According to r2SCAN, Ge5Si [I-4m2, #119] has a lowest zone-center optical phonon frequency (negative if imaginary) of 81.59 1/cm, a lattice thermal conductivity (κ_xx + κ_yy + κ_zz)/3 at 300 K of 46.89 W/(m·K), a basal-plane (⊥ c) lattice thermal conductivity at T = 300 K of 51.10 W/(m·K) and a directionally averaged lattice thermal conductivity at 300 K without isotope scattering of 53.42 W/(m·K). At the CHGNet 0.3.0 (machine-learned potential) level, SnSi3Ge4 [P3m1, #156] (P = 1.5 GPa) shows a lowest zone-center optical phonon frequency (negative if imaginary) of 29.82 1/cm. At the PBEsol level, HfTiAg2 [P4mm] shows a lowest zone-center optical phonon frequency (negative if imaginary) of 122.0 1/cm. At the PBEsol level, CuAlSiO4 [Imma, #74] shows a lowest zone-center optical phonon frequency (negative if imaginary) of -69.22 1/cm. At the HSE06 level, MnNi7 [Fm-3m, #225] (remark: doubtful: the cells may be in different spin or electronic states, so their differences needn't come from the stated change) shows a lowest zone-center optical phonon frequency (negative if imaginary) of 133.6 1/cm. At the PET-OMAD-S+D3(BJ) (machine-learned potential) level, B4NAs2Sb [I-42m, #121] (P = 0.5 GPa) shows a lowest zone-center optical phonon frequency (negative if imaginary) of 197.5 1/cm. At the PBEsol level, Cu2PtNiAl2 [P4mm, #99] shows a lowest zone-center optical phonon frequency (negative if imaginary) of 104.7 1/cm. At the r2SCAN+D3(BJ)-ATM level, MgSc2SiN4 [I-42m, #121] (lattice parameters set to MgGa2SiN4 values) shows a lowest zone-center optical phonon frequency (negative if imaginary) of 248.9 1/cm, a ⟨ε_∞⟩ of 5.369, a static refractive index n(0) averaged over directions of 2.317 and a refractive index difference n_e − n_o of 0.049. At the PET-OMat-S+D3(BJ) (machine-learned potential) level, Ba2PtSe [R-3m, #166] shows a lowest zone-center optical phonon frequency (negative if imaginary) of 65.68 1/cm, a lattice thermal conductivity (κ_xx + κ_yy + κ_zz)/3 at 300 K of 2.704 W/(m·K), a basal-plane (⊥ c) lattice thermal conductivity at T = 300 K of 2.643 W/(m·K), a phonon thermal conductivity along the c-axis at 300 K of 2.825 W/(m·K) and a directionally averaged lattice thermal conductivity at 300 K without isotope scattering of 2.719 W/(m·K). According to r2SCAN+D3(BJ), HfZrTiSe6 [P3m1] (on the lattice of HfZrTiS6) has a lowest zone-center optical phonon frequency (negative if imaginary) of 32.85 1/cm. According to PET-OMat-S (machine-learned potential), Pt5In [P-62m, #189] (-1.6% isotropic strain within the (0001) plane) has a lowest zone-center optical phonon frequency (negative if imaginary) of 33.09 1/cm. At the PBEsol level, C49 TiSi2 (+4.5% [001] uniaxial strain) shows a lowest zone-center optical phonon frequency (negative if imaginary) of 186.9 1/cm.